Computed values

compound  space group  theory  formation enthalpy [eV/atom]
rhombohedral Bi1 La1 O3  R3c  r²SCAN  -2.45
monoclinic Ag1 Au2 In1 O6 Sc2  C2/m  r²SCAN  -2.03